We ran ωB97X-D3(BJ) on the reactant complex of the gas-phase protolysis SnCl4 + HN(CH3)2 → Sn(N(CH3)2)Cl3 + HCl (singlet) and found that its Sn-Cl distance (bond that the reaction breaks) is 2.32 Å, its Sn-Cl Mayer bond order (bond that the reaction breaks) is 0.94, its H-N distance (bond that the reaction breaks) is 1.02 Å, its H-N Mayer bond order (bond that the reaction breaks) is 0.94, its Sn-N distance (bond that the reaction forms) is 2.33 Å and its Sn-N Mayer bond order (bond that the reaction forms) is 0.47.